PdIrSi₂ (space group No. 11) | TPSS (remark: doubtful: it includes the strain energy of another functional's geometry) | heat of formation -0.63 eV atom⁻¹